First-principles data

| Crystal | Space group | Case | Functional | Remark | ¹⁷O isotropic hyperfine coupling constant [MHz] | A_dip(¹⁷O) (A∥ = A_iso + 2A_dip) [MHz] | net unpaired spin inside the atomic Voronoi polyhedron [electrons] |
|---|---|---|---|---|---|---|---|
| ZrSiO4 | I41/amd | La on Zr's site next to a vacancy of O, charge 0, spin 1/2, about Cs symmetry, nucleus: O with 1 Si at 1.63 Å and 2 Zr at 2.13 to 2.34 Å, 3.3 Å from the atom with the most spin, mean of 2 alike | PBEsol on HSE06 geometries | this charge is never the stable one | -3.46 | -1.82 | 0.022 |